Computed values

Formula & Method & Remark & Ti-N distance in the transition state (breaking bond) [Å] & Magnitude of the transition state's imaginary frequency (rigid slab) [cm-1] & Net Bader charge on the adsorbate in the transition state [e] & Zero-point correction to the forward barrier [eV] \\
\hline
reaction Ti(N(CH3)2)2(NH2)(Cp)* → Ti(N(CH3)2)(NH2)(Cp)* + N(CH3)2* on N/Ti-terminated TiN(100) & rev-vdW-DF2 & the barrier may be too low, as DFT didn't follow the whole path & 2.87 & 71 & -0.63 & 0.01 \\
the reaction Ti(N(CH3)2)4* → Ti(N(CH3)2)3* + N(CH3)2* on Si-terminated C49-TiSi2(021) (axes a < c < b) & rev-vdW-DF2 & - & 3.26 & 104 & -0.61 & -0.01 \\
reaction Ti(N(CH3)2)2* → Ti(N(CH3)2)* + N(CH3)2* on Al-terminated Al3Ti(110) & rev-vdW-DF2 & - & 2.81 & 135 & -0.76 & -0.06 \\